Calculated properties

When K2GeSi3O9 in P63/m is calculated with DFT (r2SCAN), the mean Bader charge (K) is 0.88 e, the mean Bader charge (Ge) is 2.69 e, the mean Bader charge (Si) is 3.33 e and the mean Bader charge (O) is -1.60 e.
When MgAl(HPO4)(PO4)·2H2O in P21 is calculated with DFT (r2SCAN), the elastic constant (C11) is 85.1 GPa, the elastic constant (C12) is 22.1 GPa, the elastic constant (C13) is 15.9 GPa, the elastic constant (C22) is 85.2 GPa, the elastic constant (C23) is 30.8 GPa and the elastic constant (C33) is 94.6 GPa.
We ran r²SCAN+rVV10 on Sr3Pt3Bi4 intermetallic in I-43d, No. 220 and found that its elastic constant (C11) is 87.7 GPa, its elastic constant (C12) is 50.3 GPa and its elastic constant (C44) is 13.9 GPa.
We ran r²SCAN+rVV10 on NpOF4 in I4/m, No. 87 and found that its nearest neighbours (Np–F) is 2.00 Å and its nearest neighbours (Np–O) is 2.03 Å.
We ran r²SCAN+rVV10 on ordered In0.5Al0.5I2 in P2_1/m, No. 11 and found that its elastic constant (C44) is 3.8 GPa, its elastic constant (C55) is 4.8 GPa, its elastic constant (C66) is 4.4 GPa, its elastic constant (C15) is 0.5 GPa, its elastic constant (C25) is 0.4 GPa and its elastic constant (C35) is -0.4 GPa.
When Ba2SiSe5 in Cm, No. 8 is calculated with r²SCAN+rVV10, the elastic constant (C44) is 7.5 GPa, the elastic constant (C55) is 7.2 GPa, the elastic constant (C66) is 14.1 GPa, the elastic constant (C15) is 2.3 GPa, the elastic constant (C25) is 2.7 GPa and the elastic constant (C35) is -7.9 GPa.
We ran DFT (r2SCAN) on the calcium zinc gallium germanide CaZn2GaGe in Imm2, No. 44 and found that its calculated band gap is 0.00 eV.
When Ba2CaPt7Al2 in R-3m is calculated with DFT (r2SCAN), the plasma frequency is 2.82 eV, the rms Fermi velocity is 4.19 ×10⁵ m/s, the resistivity times mean free path is 28.0 ×10⁻¹⁶ Ω m², the lowest plasma frequency is 2.60 eV, the highest plasma frequency is 3.20 eV and the resistivity times mean free path along best axis is 21.8 ×10⁻¹⁶ Ω m².
When IrZnGa4 intermetallic in I4/mcm, No. 140 is calculated with DFT (r2SCAN), the interband ε2 (3 eV) is 18 and the interband ε2 (5 eV) is 10.
When the lanthanum iridium telluride La2Ir2Te in P6_3/mmc, No. 194 is calculated with r²SCAN+rVV10, the shear modulus is 34.3 GPa, the Young's modulus is 92.0 GPa, the Poisson ratio is 0.34, the density is 9.59 g/cm³, the hydrostatic bulk modulus is 93.0 GPa and the universal anisotropy index is 0.50.
When the cesium silver selenide Cs3AgSe2 in R-3c, No. 167 is calculated with r²SCAN+rVV10 shifted to the HSE06 gap, the refractive index at long wavelengths is 1.95, the electronic permittivity is 3.80, the refractive index at 589 nm is 2.05, the birefringence at long wavelengths is 0.179, the birefringence at 589 nm is 0.224 and the Abbe number is 12.
When the sodium copper fluoride NaCuF2 in R-3m, No. 166 is calculated with DFT (r2SCAN), the electron mass (in the ab plane) is 1.9 m_e and the electron mass (along c) is 0.68 m_e.